First-principles data

[r2SCAN] rhombohedral GaSnC2 (R-3m), external pressure of 7.5 GPa: mean atomic volume = 11.4 Å^3/atom
[PBEsol] O3-type sodium chromium disulfide (R-3m), under biaxial strain of -3% in the (0001) plane, other dimensions fixed (remark: without LO-TO splitting): highest optical phonon frequency at Γ = 339 1/cm